Computed values

compound, space group, case, functional, remark, result
Ge4NbNi3Ti4, Pm, "substitutional Cu on the Ni site (Cu_Ni) (3-fold site), 1 in 6", vdW-DF-cx, -, density of states within about 0.4 eV of the Fermi energy 0.698 states/eV per atom
Ge5Pt2SiSr2, Amm2, -, r2SCAN-L, -, density of states within about 0.4 eV of the Fermi energy 0.330 states/eV per atom
Ba2MgAu4Si3, P-4m2, "Al substituting for Si (4-fold site), 1 in 12", r2SCAN+D3(BJ), -, density of states within about 0.4 eV of the Fermi energy 0.399 states/eV per atom
CrRh3, Pm-3m, -, DFT (r2SCAN), -, density of states within about 0.4 eV of the Fermi energy 1.010 states/eV per atom; spin polarization P close to the Fermi level 24.69 %; largest atomic spin magnetic moment 2.804 Bohr magnetons
CuGaPt2, P4/mmm, -, hybrid DFT (HSE06), -, density of states within about 0.4 eV of the Fermi energy 0.186 states/eV per atom
Sb2SiY4, I-42d, "substitutional Pb on the Sb site (Pb_Sb), 1 in 8", DFT (r2SCAN), -, density of states within about 0.4 eV of the Fermi energy 0.746 states/eV per atom
CoFe3Sn4, Im-3m, -, DFT (PBEsol), not the ground state, density of states within about 0.4 eV of the Fermi energy 0.903 states/eV per atom; spin polarization P close to the Fermi level 10.16 %; largest atomic spin magnetic moment 0.534 Bohr magnetons; magnetocrystalline anisotropy K per atom (K > 0 for an easy axis) 0.000 meV per atom; MAE per unit volume (positive for easy-axis anisotropy) 0.000 MJ/m³; orbital contribution to the magnetic moment of the most magnetic element 0.013 Bohr magnetons
Sr4MgZn3, Pmm2, "Hf substituting for Sr (next to 2 Mg and 5 Zn), 1 in 16", vdW-DF3-opt2, -, density of states within about 0.4 eV of the Fermi energy 0.903 states/eV per atom